formula & symmetry & system & theory & remark & formation energy [eV] \\
\hline
triclinic As$_2$OS$_2$ & P1, No. 1 & neutral As monovacancy (VAs) (site 4 of 4), 30-atom cell, from the pure elements & HSE06+D3(BJ) & doubtful: it includes the strain energy of another functional's geometry & 1.75 \\
tetragonal Co$_5$NiSe$_8$ (cobalt nickel selenide) & I-4m2, No. 119 & neutral O interstitial defect ($\mathrm{O_{i}}$), 28-atom cell, from the pure elements & N12 & doubtful: it includes the strain energy of another functional's geometry & 0.15 \\
triclinic Ba$_2$AgCu intermetallic & P-1, No. 2 & neutral Ba monovacancy (VBa) (7-fold site), 32-atom cell, from the pure elements & PET-OMat-S (machine-learned potential) & - & 1.32 \\
cubic ScNi$_4$Ga intermetallic & F-43m, No. 216 & neutral Ga monovacancy (VGa), 24-atom cell, from the pure elements & r2SCAN meta-GGA & - & 2.13 \\
tetragonal Mg$_2$NiAu$_4$ intermetallic & I4/mmm, No. 139 & neutral Ni-on-Au antisite (NiAu), 28-atom cell, from the pure elements & SOGGA & - & 0.70 \\
tetragonal W$_2$RuB$_2$ (tungsten ruthenium boride) & P4/mbm, No. 127 & neutral B monovacancy (VB), 30-atom cell, from the pure elements & r2SCAN meta-GGA & - & 2.26 \\
tetragonal Y$_2$GaSi$_2$ (yttrium gallium silicide) & P4/mbm, No. 127 & neutral Ga monovacancy (VGa), 30-atom cell, from the pure elements & r2SCAN meta-GGA & - & 1.02 \\
HfPtSe2Te2 & - & neutral Pt-on-Hf antisite in a sheet, 36-atom cell, from the pure elements & DFT (PBEsol) & - & 2.21 \\